First-principles data

Q: What does r2SCAN molecular dynamics give for one impact of a neutral 35 eV Ar atom on rearranged NH2/NH-functionalized a-Si3N4 surface (perpendicular impact, aimed 1.12 Å laterally from a N atom lying 4.2 Å beneath the top and 0.41 Å from a Si atom 5.2 Å beneath the top, 0 K slab) (remark: not checked against measurements; one trajectory, not a mean; a learned potential made the glass)?
A: The final translational energy E_f of scattered Ar is 3.06 eV, the final-to-initial energy ratio of scattered Ar is 8.7 %, the angle between the outgoing direction of the reflected Ar and the surface normal is 12 degrees and the angle between the incident and final velocities of the scattered Ar is 168 degrees.